DFT results

Calculations on Ru at the Σ3 (112) symmetric tilt boundary with a [1-10] tilt axis in fcc copper (substituting for Cu, 1.6 solute atoms per nm²) with r²SCAN yield a minimum Ru-Cu distance of 2.49 Å, a Ru solute Bader net charge of -0.21 e and a solute-induced expansion normal to the boundary (relative to the clean boundary) of 0.01 Å.